DFT results

Compound, Symmetry, System, Method, Remark, Result
Nb3WMo6(010), #11, 6.7 Å slab, HSE12s, -, computed band gap 0.00 eV
ZnAl2O4 spinel, #227, "silver substituting for aluminum, x_Ag = 25%", LDA, "doubtful: a missing or small moment may come from starting with too little spin, or none", computed widest band gap in the vicinity of the Fermi level 1.786 eV; computed E_gap (HOMO-LUMO) 0.000 eV
WMoSTe3, #8, "iodine substituting for tellurium (site 1 of 3), on 1 of 12 sublattice sites", PET-OMat-S (machine-learned potential), doubtful: it includes the strain energy of another functional's geometry, substitution energy 0.69 eV
PtNi5Al6, #47, "neutral platinum-on-aluminum antisite defect (next to 6 Al and 8 Ni), 24-atom cell, chemical potentials of the pure elements", LDA, doubtful: it includes the strain energy of another functional's geometry, E_f 0.45 eV
Ni7As2Te, I4/mmm, -, HSE06, doubtful: it includes the strain energy of another functional's geometry, E_f -0.18 eV atom⁻¹
La3Pd, Cmcm, "(110) surface, 11.0 Å film", r2SCAN+SOC, -, γ_surf 0.93 J/m^2
La4Ni3Sb8, #115, "neutral nickel vacancy (site 2 of 3), 30-atom cell, chemical potentials of the pure elements", r2SCAN, -, E_f 0.11 eV
Ba2ScP2, #15, "selenium substituting for phosphorus, on 1 of 12 sublattice sites", PET-OMAD-S (machine-learned potential), -, substitution energy -0.54 eV